HfPtSSe3 (space group P3m1), +3% biaxial strain in the (0001) plane by r²SCAN+D3(BJ) → min. optical phonon freq. at Γ (imag. as negative) 23.50 cm-1
GaNbO4 (space group F-43m) by MACE-MPA-0 (machine-learned potential) → min. optical phonon freq. at Γ (imag. as negative) -34.67 cm-1
LiAl2 (space group Fm-3m) by hybrid DFT (HSE06) → V/N 17.5 Å^3/atom
ScPt5Si (space group P4/mmm) by hybrid DFT (HSE06) (remark: doubtful: it includes the strain energy of another functional's geometry) → enthalpy of formation -1.14 eV/atom